DFT-PBEsol predicts that a (110)-oriented slab of hafnium tin sulfide HfSnS<sub>4</sub> (around 8 Å thick, {100} surface in the parent cubic setting) has a calculated band gap of 0.90 eV.